Computed values

PET-OMat-S (machine-learned potential) gives Ni-site Pd (5-fold site) in SrNi₂Ga₂ [#67] (substituted fraction x = 1/12) an energy of substitution of -0.87 eV.
optB86b-vdW gives Co substituting for Ru in Ru2NiB2 [P4/mbm] (1 in 16) (remark: doubtful: it includes the strain energy of another functional's geometry) an energy of substitution of 0.09 eV.
MS1 predicts that Sn-site As in kesterite-type copper zinc tin selenide (substituted fraction x = 1/5) (remark: doubtful: it includes the strain energy of another functional's geometry) has an energy of substitution of 1.36 eV.
r²SCAN+D3(BJ)-ATM gives Se-site S (6-fold site) in Sb₂Se₂Te [#160] (substituted fraction x = 1/14) an energy of substitution of -0.05 eV.
HSE06 gives Cu-site Mn in Pt₄Cu₂Al₉ [#2] (substituted fraction x = 1/4) an energy of substitution of 1.70 eV.
PET-OMAD-S (machine-learned potential) gives Hf-site Mo (site 1 of 3) in Hf₅Zn [#65] (substituted fraction x = 1/30) an energy of substitution of 0.27 eV.
r²SCAN+D3(BJ) predicts that Sn-site W in A15 niobium-three-tin (substituted fraction x = 1/8) has an energy of substitution of 0.44 eV.
LDA gives Se-site Cl in ordered Hg₀.₅Zn₀.₅Se₀.₂₅Te₀.₇₅ [#160] (substituted fraction x = 1/4) (remark: doubtful: it includes the strain energy of another functional's geometry) an energy of substitution of 0.14 eV.
vdW-DF-cx predicts that Ta-site W (site 1 of 3) in a sheet of Ta₅S₈ (substituted fraction x = 1/10) (remark: doubtful: it includes the strain energy of another functional's geometry) has an energy of substitution of 1.33 eV.
r2SCAN predicts that Co-site Ir in CoPdGe₄ [#166] (substituted fraction x = 1/4) has an energy of substitution of -0.51 eV.
vdW-DF-cx predicts that Hf-site Y (6-fold site) in Hf₃Si₂ [#127] (substituted fraction x = 1/18) (remark: doubtful: it includes the strain energy of another functional's geometry) has an energy of substitution of 0.59 eV.
r²SCAN+SOC predicts that K-site Sr in ordered Cs₀.₅K₀.₅InPb [#99] (substituted fraction x = 1/4) (remark: doubtful) has an energy of substitution of -0.42 eV.
r2SCAN predicts that Nb-site Lu in Nb₄O₅ [#137] (substituted fraction x = 1/16) has an energy of substitution of -1.38 eV.
r²SCAN+SOC predicts that Al-site In in Ni₄AlGe [#26] (substituted fraction x = 1/4) (remark: doubtful: it includes the strain energy of another functional's geometry) has an energy of substitution of 1.64 eV.
r²SCAN+SOC gives Zn substituting for Ag (site 2 of 2) in 4H-Ag [P63/mmc] (1 in 36) (remark: doubtful) an energy of substitution of -0.19 eV.
r²SCAN+rVV10 predicts that Fe-site Zn in epsilon-iron monosilicide [#198] (substituted fraction x = 1/16) has an energy of substitution of 1.35 eV.